Calculated properties

When TiO2 in the rutile structure ((111) film strained 50% of the way to the lattice of RhO2, space group C2/m, the ideal rutile cell's axes a ≤ b) is calculated with r2SCAN+rVV10 (remark: this method missed its lab check; its symmetry isn't settled; r2SCAN+rVV10 missed a lab check of how strain shifts anatase's soft mode; undoped rutile TiO2 comes out much too soft), the soft-mode frequency along the a axis is 86 cm-1, the soft phonon frequency for polarization along b is 86 cm-1, the soft-mode frequency (E ∥ c) is 76 cm-1, the fraction of the a-axis ionic permittivity due to the soft mode is 0.21, the relative weight of the soft mode in the phonon part of the permittivity (E ∥ b) is 0.21 and the soft-mode fraction of the ionic dielectric tensor component ε_ion,cc is 0.45.

We ran RPBE//r2SCAN+rVV10 on the etch step (*Si)3SiH + Cl2(g) → (*Si)3SiCl + HCl(g) (Cl2 replacing H) on Si(111) with a full layer of H, one on each top Si atom (1.15 nm² cell) (remark: r2SCAN+rVV10 missed its lab check on barriers; a lower path may exist) and found that its energy barrier from the adsorbed state is 0.44 eV, its transition state energy with respect to the separated reactants is 0.59 eV, its ETS − E_products(ads) is 3.00 eV and its overall barrier including desorption (largest rise from any state to a later one) is 0.59 eV.

We ran RPBE//r2SCAN+rVV10 on the reaction C4H9* + H2 → C4H10 + H* at a full inhibitor layer of butanethiol (bound by BuSH → C4H9* + S* + ½ H2; 2.7 per nm²) on clean W(110) surface (1.48 nm² cell) (remark: r2SCAN+rVV10 missed its lab check on layers' densities and losses; a higher saddle may lie on the way) and found that its reaction barrier from the adsorbed state is 0.11 eV, its ETS relative to the separated reactants is 0.16 eV and its largest step barrier relative to a minimum on the path is 0.95 eV.

We ran BEEF-vdW on rev-vdW-DF2 geometries on an ordered monolayer of the sulfonic acid C18H38O3S (R-SO3H → RSO3* + ½ H2, R = octadecyl) on bare Co(0001) (3.81 molecules per nm², 1 per cell) (remark: not checked against measurements; uncertain by about 0.2 μB) and found that its change in the ferromagnetic slab's spin magnetic moment on monolayer formation is 0.1 μB per molecule.